Simulation summary

PBEsol ΔSCF on HSE06 geometries gives an O atom (bonded to 1 Ga at 1.85 Å, 1 Zn at 2.04 Å and 1 In at 2.05 Å; 2.5 Å from the defect's centre; 2.7 Å into the amorphous InGa3Zn2O8 from the interface) at an O vacancy (charge +2; 4.1 Å into the amorphous InGa3Zn2O8 from the interface) in a stack of amorphous HfO2 on amorphous InGa3Zn2O8 (remark: atoms' shifts narrowly missed their lab check; one small model of the interface; includes a wider rearrangement of the stack; atoms move off their sites) a core-level O 1s binding-energy shift (relative to the mean line inside the amorphous InGa3Zn2O8 without the defect) of 0.47 eV, an initial-state part of the O 1s shift (relative to the mean line inside the amorphous InGa3Zn2O8 without the defect) of 0.63 eV and a final-state (screening) part of the O 1s shift (relative to the mean line inside the amorphous InGa3Zn2O8 without the defect) of -0.16 eV.

ωB97M-V/SMD//B3LYP-D4 with 12 explicit outer waters gives the water-solvated [TiO(C₄H₂O₄)(H₂O)₃] complex (octahedral, singlet, ligand bound by 2 carboxyl O; ligand, in any protonation state: maleate) a total intrinsic atomic orbital charge on the outer waters of 0.16 e.

r²SCAN+rVV10 gives the reaction SiH4(g) + Cl* → H* + SiH3Cl(g) (exchange with a surface group; the two bonds swap partners) at a surface Si atom on Cl-terminated Si(001)-(2×1) with one subsurface P atom directly below the reaction site (2.36 nm² cell) (remark: not checked against measurements; includes a rearrangement after desorption) a desorption energy of the gaseous product of -0.20 eV.

PBEsol ΔSCF on r²SCAN+rVV10 geometries gives a surface Al atom (bonded to 3 N, and to N of the adsorbate; level with the adsorbate-free surface's top heavy atom; one of 2 alike) beside reacted SiH(NMe2)3 (split into C4H13N2Si (on Al and N) and C2H6N (on Al)) on bare AlN(10-10) surface (coverage 1.08 per nm²) (remark: its lab check passed, but had no case like this; other products may be lower) a core-level Al 2p3/2 binding-energy shift (relative to the substrate's own line) of 0.09 eV.

ωB97M-V/SMD//B3LYP-D4 gives the third transition state in the aqueous cleavage of the Si-Si bond of SiH2(OH)-SiH3 (a cluster model of silicon) by F⁻ (3 further explicit waters, etchant at 1 mol/L, associative path; at this point: H transfer) an intrinsic atomic orbital charge on the central Si of 1.41 e and an intrinsic atomic orbital charge on the leaving Si of -0.09 e.

PBEsol on HSE06 geometries gives Zn_Si in 4H-SiC in P6₃mc (4H polytype, charge -1, spin 1/2, on the hexagonal site of Si, about Cs symmetry, nucleus: C with 3 Si at 1.82 to 1.83 Å and 1 Zn at 2.00 Å, 3.35 Å from the atom with the most spin, mean of 2 alike) (remark: a mean over unlike nuclei or directions) an isotropic ¹³C hyperfine coupling a of 5.01 MHz, an axial ¹³C hyperfine coupling b (A∥ = a + 2b) of 7.24 MHz and a net spin on the atom (in its Voronoi cell) of 0.074 electrons.

r2SCAN gives O vacancy in amorphous In–Ga–O with a cation ratio In:Ga of 3:1 (180-atom sample no. 4) (remark: a learned potential made the glass; not checked against measurements) a mean energy over all O sites, relative to the most stable form found (charge +2, each only locally relaxed) of 1.58 eV and a standard deviation of the energy over all O sites (charge +2, each only locally relaxed) of 0.65 eV.

PBEsol predicts that cobalt impurity at the CSL Σ7 (21-30)[0001] symmetric tilt boundary in close-packed hexagonal ruthenium (one solute atom per 0.61 nm²) (remark: only its sign in r2SCAN was checked against measurements; the host has moments that may be an artifact) has a Rice-Wang change in the work of separation per solute atom (negative if embrittling) (solute at its most stable site on either fracture surface) of -0.19 eV.

ωB97M(2)//PBE0-D3(BJ) predicts that the gas-phase reaction BiMe2(NEtMe) → BiMe2 + NEtMe (remark: not checked against measurements) has a bond dissociation enthalpy at 298 K of 186.2 kJ/mol.

PBE0-D3(BJ)/SMD//B3LYP-D4 predicts that aqueous-phase oxidation of the Ge-H bond in the GeH(GeH₃)₂-H cluster model of Ge by the HO₂⁻ anion (no further explicit waters, etchant at 1 mol/L, one-step oxidation) (remark: this method missed its lab check; the change with temperature is unreliable; B3LYP-D4 and ωB97M-V disagree, so the saddle may be misplaced; with so few waters the separated reactants lie too high, so the etchant seems too reactive; ωB97M-V's barriers for Ge and SiGe are far above those from measured etch rates) has a log10 of the Eyring rate per bond in s⁻¹ (80 °C, 1 mol/L of etchant) of -0.5.

r²SCAN+rVV10 gives Mo(CO)6 adsorbed on amorphous Si₃N₄ functionalized with fluorine at 4.3 atoms/nm² and NH at 4.3 groups/nm² (1.16 nm² cell) (remark: one patch of a glass that a learned potential made; the slab has a lower form) a change in the cell's dipole moment on adsorption (positive if its positive end points outward) of 0.04 e Å, a zero-point correction to the adsorption energy of 0.02 eV and a harmonic entropy of adsorption (250 °C, 1 bar) of -170 J/(mol K).

DD-PBE0 predicts that self-trapped holes (a peroxide at charge +2) in amorphous In-Ga-Zn oxide (In:Ga:Zn = 4:2:3) (on atoms within a few Å of an O site at the top of the valence band, originally bonded to Zn at 1.93 Å, Zn at 2.02 Å, In at 2.06 Å, Fermi level at the conduction band minimum, against the perfect film) (remark: a learned potential made the glass; not checked against measurements, and a related check on crystals missed; a single hole may be bound too weakly; one site in one model) has a formation energy (charge +1) of 1.94 eV.

r²SCAN-D4//ωB97X-D3(BJ) predicts that the gas-phase dissociative ionization e⁻ + Si(OEt)3 → Si(OEt)2⁺ + OEt + 2 e⁻ (remark: not checked against measurements; a structure keeps a stray imaginary mode) has a thermochemical threshold energy at 0 K of 10.88 eV.

LAK on r²SCAN geometries gives an O atom (neighbours Ga at 1.89 Å (which has 4 O), Zn at 2.00 Å (3 O), In at 2.20 Å (6 O), In at 2.41 Å (6 O); 2.61 Å from the defect) at an O vacancy holding one H (charge +1; as H on metal; the missing O was bonded to 3 In and 1 Zn; nearest metals Zn at 1.7 Å, In at 2.2 Å, In at 2.5 Å, In at 2.6 Å and In at 3.4 Å) in amorphous InGaZnO_x (In/Ga/Zn molar ratio 3/1/2) (remark: such values missed their lab check; a learned potential made the glass; includes a lasting rearrangement of the glass) a quadrupole coupling C_Q of ¹⁷O of 2.93 MHz and a field-gradient asymmetry η of 0.30.

r2SCAN predicts that the Σ11 (332)[1-10] symmetric tilt grain boundary in rock-salt TiN has a radius of the largest interstitial hole, to the nearest nucleus of 2.11 Å.

ωB97M-V//ωB97X-D3(BJ) gives gaseous Ni(MeCp)(allyl) (name: (allyl)(methylcyclopentadienyl)nickel) (remark: not checked against measurements) an adiabatic ionization energy (the cation is rearranged) of 6.60 eV and an adiabatic electron affinity of 0.44 eV.